W-Cu compound WCu5 [No. 38], (100) plane strained biaxially by -3%
functional: EV93
D(E) averaged from about 0.2 eV below to about 0.2 eV above E_F: 0.523 states/eV per atom

Cu2Ag2EuBaGe4 [No. 21], uniaxial strain ε = -1% along [001]
functional: r2SCAN
D(E) averaged from about 0.2 eV below to about 0.2 eV above E_F: 0.554 states/eV per atom
degree of spin polarisation around E_F: 41.05 %
largest atomic spin magnetic moment: 6.828 μ_B
elastic strain energy: 0.442 meV per atom
applied uniaxial stress (σ > 0 for tension): -0.776 GPa

In6NSb5 [No. 47]
functional: HSE06
theoretical band-gap energy: 0.00 eV

Mg2CdO3 (magnesium cadmium oxide) [No. 10]
functional: HSE06
theoretical minimum direct band gap: 3.204 eV
optical transition energy (median): 11.00 eV

Ba2SrCdTe4 (barium strontium cadmium telluride) [No. 10]
functional: PET-OMat-S (machine-learned potential)
min. optical phonon freq. at Γ (imag. as negative): -31.06 cm^-1

indium(III) oxide [No. 186], at p = 12 GPa
functional: SCAN
theoretical band-gap energy: 0.00 eV
experiment: In2O3 (cubic, Ia-3) at ambient pressure: band gap 2.8 eV (direct)

SnSi7C2Ge6 [R3m]
functional: HSE06
theoretical band-gap energy: 0.00 eV

NbRbCsCl4Br2 [No. 119]
functional: PBEsol
D(E) averaged from about 0.2 eV below to about 0.2 eV above E_F: 1.110 states/eV per atom

Co-Cu-In compound Co4CuIn [No. 216], moments aligned in the same direction
functional: r2SCAN
magnetic moment: 1.18 Bohr magnetons per atom

TiPt6Ge6 (titanium platinum germanide) [No. 191]
functional: PBEsol
mean atomic volume: 16.4 Å3/atom

Si2BiO3 [No. 63]
functional: LDA
enthalpy of formation: -1.11 eV per atom

Ti3HfSi2C6 [No. 156]
functional: TASK
hole conductivity effective mass (directional harmonic mean): 1.511 m_0